## Y4AgTe3 (Cmmm)
r2SCAN+rVV10 results
volume: 28.4 Å^3/atom

## tetragonal SrGa2S4 (No. 97)
r2SCAN results
volume: 23.8 Å^3/atom

## orthorhombic RaCuO2 (No. 63)
r2SCAN results
volume: 17.7 Å^3/atom

## tetragonal Cs3Mn2Br2Cl5 (No. 139)
r2SCAN+U+rVV10 results
volume: 30.3 Å^3/atom

## triclinic SrMo(PO4)2 (No. 2)
r2SCAN+U results
volume: 13.6 Å^3/atom

## trigonal VMoGaC (No. 164)
r2SCAN results
volume: 12.5 Å^3/atom

## LaYAg2Sb4 (P4mm)
r2SCAN+rVV10 results
volume: 25.3 Å^3/atom

## cubic Ba2Sr6Pd (No. 225)
r2SCAN results
volume: 52.9 Å^3/atom

## tetragonal TaCuGa2 (No. 123)
r2SCAN results
volume: 14.6 Å^3/atom

## tetragonal V3CrFe2 (No. 123)
r2SCAN results
volume: 12.8 Å^3/atom

## monoclinic Rb2SrPaTe4 (No. 10)
r2SCAN+rVV10 results
volume: 39.9 Å^3/atom

## orthorhombic FeIn2SbO7 (No. 74)
r2SCAN+U results
volume: 11.6 Å^3/atom